trigonal In2GaN3 (P3m1) by DFT (PBE) (remark: doubtful) → shear modulus (Hill average) 60.23 GPa, Young's modulus (Hill average) 156.9 GPa, elastic constant C11 212.2 GPa, elastic constant C12 95.86 GPa, elastic constant C13 79.74 GPa, elastic constant C33 256.4 GPa